DFT results

CaCu3Se3 (R-3) was studied in hybrid DFT (HSE06), where its calculated band gap equals 0.00 eV.
Within DFT (r2SCAN), LaCo8Si5 (I4/mcm) is found to have a volume of 12.5 Å³ per atom.